Calculated properties

With DFT (LDA), we obtain for Cs₂RbTaSe₈ (space group I-42m, tetragonal) a heat of formation of -0.73 eV per atom.

With PET-MAD-S 1.6 (machine-learned potential), we obtain for TiO₂-II (space group Pbcn, orthorhombic) ((010) in-plane biaxial strain of +1.5%) a strain energy per atom of 5.273 meV per atom and a ⟨σ_∥⟩ (tension positive) of 5.553 GPa.

With HSE06@PBE, we obtain for Cs3RbCl4 (space group Cmmm) (+2% uniaxial strain along [010]) a calculated minimum direct energy gap of 6.152 eV.

Calculations on GeScBiTe4 (space group Cmme) with DFT-r2SCAN yield a calculated bandgap energy of 0.00 eV.

With DFT (LDA), we obtain for CsRe₂P₂ (space group I4/mmm, tetragonal) an electronic DOS in a window of about ±0.2 eV centered on the Fermi energy of 0.719 states/eV per atom.

Calculations on FePd₄ (space group R-3m, rhombohedral) with DFT-PBE yield a V/N of 14.8 Å^3/atom.

Calculations on Mn₄Se₃Te (space group Pmm2, orthorhombic) (under uniaxial strain of -3.6% in the [100] direction, other dimensions fixed) with optB88-vdW+U yield a calculated minimum direct energy gap of 0.853 eV.

Calculations on Zr4PtZn (space group C2/m) (+2% uniaxial strain along [100]) with DFT-PBEsol yield a V/N of 19.6 Å^3/atom.

With DFT-PBEsol, we obtain for TiVO4 (space group P-421m) (+2% uniaxial strain along [110]) a net spin moment of 0.17 μB per atom.

Calculations on In3ClBr2 (space group P-6m2) with DFT-PBEsol yield a C13 of 23.14 GPa, a C33 of 39.76 GPa and a C44 of 11.29 GPa.

With DFT (LDA), we obtain for half-Heusler ScPtSb a frequency of the lowest Γ-point optical mode (negative values denote imaginary frequencies) of 165.4 cm⁻¹.

Calculations on In₂AlSb₃ (space group Imm2, orthorhombic) with DFT-PBE (remark: without LO-TO splitting) yield a maximum zone-center phonon frequency (no LO-TO splitting) of 290 cm⁻¹.

With SevenNet-0 (machine-learned potential), we obtain for InGaAlAs3 (space group P3m1) a V/N of 25.6 Å^3/atom.

With DFT-PBE, we obtain for KLaZr₂O₆ (space group Pmm2, orthorhombic) a V/N of 14.5 Å^3/atom.

Calculations on RuCoAl₂ (space group I4mm, tetragonal) with DFT-PBEsol yield a V/N of 12.3 Å^3/atom.

Calculations on Al2PAs (space group R3m) with DFT (LDA) yield a hole effective mass m_h* harmonically averaged over directions of 0.282 m_0, a Voigt–Reuss–Hill shear modulus of 45.90 GPa, an E_Hill of 115.9 GPa, a C11 of 151.2 GPa and a C12 of 50.85 GPa.

With DFT-PBEsol, we obtain for LiCdPtSn (space group F-43m, cubic) (with the lattice vectors of LiMgPtSn) an avg. NN distance r_NN of 2.778 Å and a mean distance between the cadmium site and the 8 closest atoms of 2.778 Å.

With PBEsol+U, we obtain for PbTiO₃ (space group R3m, rhombohedral) a calculated bandgap energy of 2.28 eV.

Calculations on a 2D form of CuO with DFT-HSE06 (remark: doubtful: this k-mesh is coarse for a metal) yield a work function of 4.79 eV.

Calculations on HfZrTi₂Ge₄Si₄ (space group C2, monoclinic) (under uniaxial strain of +2.4% in the [100] direction) with DFT-PBEsol yield an electronic DOS in a window of about ±0.4 eV centered on the Fermi energy of 0.368 states/eV per atom, a strain energy per atom of 8.739 meV per atom and a uniaxial stress σ (positive in tension) of 7.719 GPa.

Calculations on FeB-type MnB (space group Pnma, orthorhombic) ((001) in-plane biaxial strain of +1.5%) with DFT-PBEsol yield a net spin moment of 0.90 μB per atom. Experiment gives unstrained MnB (Pnma) a saturation moment per atom of 0.96 μB (0 K).

Calculations on BiFeO3 (space group P4mm) (+3% biaxial strain in the (001) plane, other dimensions held) with rev-vdW-DF2 yield a calculated bandgap energy of 0.61 eV.

Calculations on Sn₉Si₇ (space group Cm, monoclinic) ((001) in-plane biaxial strain of +2.4%) with DFT-r2SCAN yield a strain energy per atom of 9.778 meV per atom and a ⟨σ_∥⟩ (tension positive) of 2.225 GPa.

Calculations on ferroelectric orthorhombic HfO₂ (under uniaxial strain of +2% in the [100] direction, other dimensions fixed) with DFT-PBEsol yield a m_e* of 1.68 m_0.